Calculated properties

| crystal | space group | observed | method | result |
|---|---|---|---|---|
| α-NaFeO2-type KBiSe<sub>2</sub> | - | - | DFT (PBE) | net moment 0.00 μB per atom |
| FrMnF<sub>3</sub> | P6<sub>3</sub>/mmc, #194 | - | r2SCAN+U | energy of formation -2.93 eV per atom |
| Na<sub>2</sub>CoO<sub>3</sub> | Cmc2<sub>1</sub>, #36 | - | a test of r2SCAN+U's magnetic order (no splitting calculated) | mean altermagnetic splitting in HSE06 0.000 eV |
| brucite-type Fe(OH)<sub>2</sub> | - | density 3.4 g/cm³ (given as specific gravity) | r2SCAN+U+rVV10 | density 3.62 g/cm³; energy above competing phases -21 meV/atom |